We ran PBEsol on HSE06 geometries on the vacancy–Sc complex (V(Al)–Sc(Al)) in aluminum nitride (AlN) (0 charge state, S = 3/2, symmetry close to Cs) and found that its net spin on all the Al atoms is 0.07 electrons, its net spin on all the N atoms is 2.93 electrons and its net spin on all the Sc atoms is 0.01 electrons.

We ran PBEsol on HSE06 geometries on the Ca–Ca complex (Ca(Al)–Ca(Al)) in corundum (Al2O3) (q = -1, S = 1/2, approximately C1 symmetry) and found that its net spin on all the Al atoms is 0.00 electrons, its net spin on all the Ca atoms is 0.02 electrons and its net spin on all the O atoms is 0.99 electrons.